First-principles data

cubic MgSc$_{2}$S$_{4}$ (magnesium scandium sulfide) in Fd$\bar{3}$m
functional: r2SCAN meta-GGA
volumetric mass density: 2.66 g cm⁻³
ΔE vs. competing phases: -14 meV per atom
cohesive energy per atom: 5.15 eV/atom

rock-salt cerium monosulfide
functional: DFT (PBE)
volumetric mass density: 6.22 g cm⁻³
ΔE vs. competing phases: -271 meV per atom
cohesive energy per atom: 5.77 eV/atom
electronic density of states at the Fermi level N(E$_{F}$): 1.80 per eV per atom
expt.: density = 5.9 g/cm³ (cubic, 293 K), cohesive energy = 288.83 kcal/mol

hexagonal CsFeO$_{2}$ in P6$_{3}$mc, transition: Curie
functional: r2SCAN+U fit to orders, mean field
T$_{C}$^MFA (total-energy mapping): 1404 K

triclinic Ce$_{3}$Y$_{4}$O$_{12}$ in P$\bar{1}$, spin polarization neglected
functional: r2SCAN meta-GGA
cell volume per atom: 14.4 Å³ per atom

monoclinic FeV$_{2}$Se$_{4}$ in Cm
functional: HSE06 hybrid DFT
max. atomic moment: 3.72 μ_B
magnetization: 0.00 T
FM stabilisation energy against the most favourable competing order: -12 meV per magnetic atom

perovskite CaTcO$_{3}$
functional: r2SCAN+rVV10
calculated lowest direct bandgap: 1.38 eV

orthorhombic MgTi$_{3}$Ni$_{2}$B$_{4}$ in Pmmm
functional: DFT (PBE)
cell volume per atom: 10.8 Å³ per atom

trigonal FeScIrO$_{6}$ in P3
functional: r2SCAN+U
remark: the magnetic order is undecided
max. atomic moment: 3.97 μ_B
magnetization: 0.00 T